Computed values

[PBE+D3(BJ)] rhombohedral InSbTe3 (R3m), 2D sheet, 3 layers: average nearest-neighbor distance = 2.973 Å, vertical distance between the top and bottom atoms = 26.69 Å, average interlayer spacing = 9.797 Å
[DFT-r2SCAN] (11-20) rhombohedral Al4PAs2Sb surface (R3m), 6.1 Å film: E_vac − E_VBM = 5.34 eV
[DFT-PBEsol] hexagonal BaTl2 intermetallic (P63/mmc), (10-10) facet, 18.2 Å film: average nearest-neighbor distance = 3.259 Å, film thickness measured between the outermost atomic centers = 16.95 Å, minimum nearest-neighbour distance = 3.090 Å
[DFT-r2SCAN] monoclinic yttrium orthoniobate (P2/c): calculated energy gap = 3.86 eV [experimental value: YNbO4 (C2/c): band gap 4.1 eV]
[PBE+D3(BJ)] rhombohedral BiSbI6 (R3), 2D sheet, 1 layer: average nearest-neighbor distance = 3.046 Å, vertical distance between the top and bottom atoms = 3.612 Å, a-axis lattice constant = 7.476 Å
[DFT-PBEsol] (100) orthorhombic MoGeSi surface (Pnma), 12.4 Å film: calculated energy gap = 0.00 eV
[DFT-PBE] trigonal Ga4Al2PAs5 (P3m1), substitutional Zn impurity at the Ga site (site 4 of 4), 1 in 12: calculated largest E_g near the Fermi energy = 0.684 eV, calculated occupied-unoccupied gap = 0.000 eV
[rVV10] (111) cubic cadmium difluoride surface, 15.6 Å film: E_vac − E_VBM = 8.35 eV [experimental value: CdF2 (Fm-3m): ionisation energy 11.7 eV (photoemission threshold, UPS)]
[WC] (11-20) trigonal lithium hexafluorohafnate surface (P-31m), 7.5 Å film: calculated minimum direct band gap = 4.081 eV
[DFT-PBE] cubic CoCu2 intermetallic (Fm-3m), (110) facet, 5.9 Å film: magnetic moment = 0.60 μB/atom
[DFT-HSE06] monoclinic MgSc2GeO6 (P21/c), substitutional P impurity at the O site (site 1 of 3), 1 in 24: calculated occupied-unoccupied gap = 2.140 eV, M_tot per cell = 1 Bohr magnetons, highest spin moment of any atom = 0.329 Bohr magnetons
[DFT-PBE] HfTe2 (P-3m1), In substituting for Hf, 1 in 9 (remark: doubtful: it includes the strain energy of another functional's geometry): substitution energy E_sub = 2.40 eV